Compound; Symmetry; Case; Theory; Result
InN6Sc5; C2/m, #12; neutral N vacancy (next to 2 In and 4 Sc), 36-atom supercell, referenced to the pure elements; PET-OMAD-S (machine-learned potential); ΔEf 2.53 eV
Co2CuNi; I4/mmm, #139; -; DFT-PBEsol; E_form 0.11 eV atom⁻¹